First-principles data

- La3AgSnSe7 (P63), for T = 600 K: r²SCAN+rVV10 lattice contribution to the thermal conductivity parallel to a 0.61 W/m-K, κL along b 0.61 W/m-K, lattice thermal conductivity along [001] 0.77 W/m-K
- Sr2CuO2Br (R-3m), for T = 300 K: r2SCAN lattice contribution to the thermal conductivity parallel to a 5.5 W/m-K, κL along b 5.5 W/m-K, lattice thermal conductivity along [001] 4.8 W/m-K
- Cu2Ge2AsP3 (C2), for T = 600 K: r2SCAN (remark: metallic, and in good metals electrons carry most of the heat; the lattice part leaves out scattering by electrons, so may be too high) lattice component of thermal conductivity (κl) 7.0 W/m-K, isotope-pure lattice thermal conductivity (LTC) 7.0 W/m-K, κph with boundary scattering for 100 nm grains 4.0 W/m-K, lattice thermal diffusivity 3.3 mm²/s, volumetric heat capacity at constant volume 2.10 MJ/(m³ K), heat-capacity-weighted anharmonic linewidth (% of frequency) 2.4
- Er2SiO4Se (Pbcm), at 600 K: r2SCAN lattice component of thermal conductivity (κl) 1.6 W/m-K, isotope-pure lattice thermal conductivity (LTC) 1.6 W/m-K, κph with boundary scattering for 100 nm grains 1.4 W/m-K, lattice thermal diffusivity 0.58 mm²/s, volumetric heat capacity at constant volume 2.77 MJ/(m³ K), heat-capacity-weighted anharmonic linewidth (% of frequency) 3.8